Substitutional Mg on the Ag site (Mg_Ag) (site 1 of 2) in Ag3BiSe4 (I-42m, tetragonal) (1 out of 12) was studied in HSE06, where its density of states within about 0.4 eV of the Fermi level equals 0.222 states/eV per atom.

GaB4As5 (Imm2, orthorhombic) was studied in LAK (remark: doubtful), where its mean electron effective mass equals 0.30 electron masses.

A neutral Ni interstitial in SrNi6P2 (P4/mmm) (36-atom cell) was studied in PBEsol, where its density of states within about 0.4 eV of the Fermi level equals 1.095 states/eV per atom, its spin polarisation near the Fermi level equals -6.04 % and its largest spin moment on one atom equals 0.162 μB.

Within mBEEF, substitutional Mo on the Ge site (Mo_Ge) in hexagonal germania (1 out of 9) is found to have a net spin moment of the cell of 2 μB and a largest spin moment on one atom of 1.634 μB.

A neutral vacant Ba site (Va_Ba) in monoclinic Ba2CuSi2O7 (supercell size: 24 atoms, reference: pure elements) was studied in PBEsol, where its formation energy equals 8.53 eV.

Within HSE06, the (1 0 0) facet of MgCd2S3 (Cmc2_1, orthorhombic) (film 18.4 angstroms in thickness) is found to have a calculated band gap of 3.10 eV.

Within r2SCAN, Ca6Sn2NF (Fm-3m, cubic) is found to have a volume of 23.5 Å³ per atom.

Within PET-OMAD-S (machine-learned potential), substitutional Au on the Cu site (Au_Cu) (4-fold site) in La2PdCu3As4 (C222, orthorhombic) (1 out of 9) is found to have a substitution energy of 0.01 eV.